D019 Ti3Al, Ti-site Re, substitution level 1/18; AM05; computed E_LUMO − E_HOMO: 0.000 eV
Cr1 Ru1 Ta6(100) in I4/mmm, film thickness 6.7 Å; hybrid DFT (HSE06); WF: 4.74 eV
Cd2 Hg1 S1 Te2 in I-4m2, S-site Br, substitution level 1/5; hybrid DFT (HSE06); computed maximum gap around the Fermi energy: 0.732 eV; computed E_LUMO − E_HOMO: 0.000 eV
C2 Se1 Sn1 V4(11-20) in P-6m2, film thickness 7.7 Å; HISS; WF: 4.36 eV
Pt4 Ru5(001) in I4/mmm, film thickness 3.8 Å; DFT-PBEsol; γ_surf: 2.83 J/m^2
Br3 Nd1 in Cmcm, atomically thin sheet, 2 ML; r2SCAN+D3(BJ) (remark: doubtful: the reference from which the result counts may be unsound); cleavage energy E_cl: 0.16 J/m^2
C2 Hf8 N3(110) in C2/m, film thickness 11.0 Å; TM; computed bandgap energy: 0.00 eV
AlB2-type TiB2 in P6/mmm, Nb substituting for Ti, 4.17% Nb; DFT (r2SCAN); density of states within about 0.4 eV of the Fermi energy: 0.153 states/eV per atom
C4 Hf2 Mo3 N4 Ta2 Zr1 in C2/m; hybrid DFT (HSE06) (remark: doubtful: it includes the strain energy of another functional's geometry); formation enthalpy: -0.77 eV per atom
Al1 Ga3 P1 Sb3 in Pmm2; DFT (r2SCAN); length of lattice vector a: 4.220 Å; unit cell dimension b: 4.231 Å; unit-cell edge length c: 11.91 Å
C2 Mo1 Ti1 in R3m, C-site Si (site 2 of 2), 3.85% Si substitution; hybrid DFT (HSE06); density of states within about 0.4 eV of the Fermi energy: 0.061 states/eV per atom
Cd1 S1 Te3 Zn3 in Pmm2, neutral vacant Te site (next to 2 Cd and 2 Zn), 32 atoms/cell; DD-RSH-CAM; computed maximum gap around the Fermi energy: 2.231 eV; computed E_LUMO − E_HOMO: 2.231 eV